DFT results

[LDA on r²SCAN+rVV10 geometries] freestanding (010)-oriented film of θ-phase Al₂O₃ (C2/m, 10 cation layers thick), indexed with a = 11.8 Å, b = 2.9 Å, c = 5.6 Å, coverage of 3 H₂O per 64 Å² on each surface (remark: not checked against measurements): relative energy (bulk R3̄c corundum plus free H₂O at 0 K taken as zero) = 197.3 meV per cation, energy above α (corundum, R3̄c) of the parent bulk crystal = 127.8 meV per cation